Calculated properties

At the HSE06 level, MnV3O8 [Cm] shows a largest absolute integrated magnetization in any Mn atomic sphere of 3.33 μB and a largest absolute integrated magnetization in any V atomic sphere of 0.73 μB.